Task: estimate the rev-vdW-DF2 result for ordered SnSe0.2Te0.8 (No. 139).
Answer: volume 33 Å³ per atom

Task: estimate the r2SCAN meta-GGA result for HfMoN2 (No. 187) (-4.5% biaxial strain in the (0001) plane).
Answer: volume 12 Å³ per atom

Q: What does PBE+U give for BaSr2Co2O6 (No. 139)?
A: The lattice constant a is 3.964 Å and the lattice constant c is 20.60 Å.

Task: estimate the MACE-MPA-0 (machine-learned potential) result for AgAlMo2O8 (No. 3) (-4.5% biaxial strain in the (001) plane, other dimensions held).
Answer: energy relative to the unstrained cell 46.36 meV/atom and mean in-plane stress, positive in tension -16.07 GPa